1. AsBiCs₄Na₂ (space group P6̄m2): r²SCAN+rVV10 average QTAIM charge of Cs 0.61 e, average QTAIM charge of Na 0.75 e, average QTAIM charge of Bi -1.94 e, average QTAIM charge of As -1.98 e
2. Pt2SeS3 (space group C2/m): r²SCAN+rVV10 average QTAIM charge of Pt 0.45 e, average QTAIM charge of Se -0.05 e, average QTAIM charge of S -0.28 e